crystal & space group & method & remark & heat of formation [eV/atom] \\
\hline
monoclinic Tl2TeSeO6F2 & Pm & r²SCAN+D3(BJ) & - & -1.14 \\
hexagonal BaHOBr & P63mc & PBEsol & - & -2.10 \\
orthorhombic NaGaSSe & I212121 & LDA & - & -0.92 \\
cubic Ti3SnH & Pm-3m & r²SCAN+SOC & - & -0.45 \\
In2Ga4As3Sb3 & P3m1 & PBEsol & - & -0.17 \\
tetragonal Pb2TiHfO6 & P4mm & r2SCAN & - & -2.64 \\
rhombohedral MgZn2In2O6 & R3m & LDA & doubtful: it includes the strain energy of another functional's geometry & -1.84 \\
tetragonal Sn3Ge2Pb & I-4m2 & SevenNet-0 (machine-learned potential) & - & 0.10 \\
rhombohedral Sn2GeSi2 & R-3m & PET-MAD-S 1.6 (machine-learned potential) & - & 0.15 \\
rhombohedral Ag5Pd & R32 & PBEsol & - & -0.03 \\
Mn3PtN antiperovskite & - & HSE06 & not the ground state & -0.50 \\
monoclinic Sn5Ge3Si2 & Cm & HSE06 & doubtful: it includes the strain energy of another functional's geometry & 0.08 \\
InGa2Al2As5 & Imm2 & PBEsol & - & -0.33 \\
tetragonal WCu4 & I4/mmm & PBEsol & - & 0.15 \\
orthorhombic WNbCN & Pmma & AM05 & doubtful: it includes the strain energy of another functional's geometry & -0.49 \\
orthorhombic Hf5SnSe12 & F222 & HSE06 & - & -1.25 \\